Calculated properties

We ran r2SCAN meta-GGA on trigonal BaHgPb (P-3m1, trigonal) and found that its shear modulus is 13 GPa and its Young's modulus is 34 GPa. When tetragonal Zr4NbGa3 (I4/mcm, tetragonal) is calculated with GGA-PBE, the shear modulus is 49 GPa and the Young's modulus is 130 GPa. When 1T-nickel ditelluride (P-3m1, trigonal) is calculated with r2SCAN meta-GGA, the shear modulus is 20 GPa and the Young's modulus is 53 GPa. We ran r2SCAN meta-GGA on hexagonal ScPtIn (P-62m, hexagonal) (no spin) and found that its shear modulus is 36 GPa and its Young's modulus is 99 GPa. We ran r2SCAN meta-GGA on GdReC2 (P63/mmc) and found that its shear modulus is 146 GPa and its Young's modulus is 366 GPa. When tetragonal TmPt3B (I4mm, tetragonal) is calculated with GGA-PBE, the shear modulus is 48.4 GPa and the Young's modulus is 133 GPa. We ran r2SCAN meta-GGA on trigonal NaCaScF6 (P3, trigonal) and found that its shear modulus is 49.6 GPa and its Young's modulus is 126 GPa. We ran GGA-PBE on orthorhombic SrRu4Rh2As4 (Amm2, orthorhombic) and found that its shear modulus is 84 GPa and its Young's modulus is 218 GPa.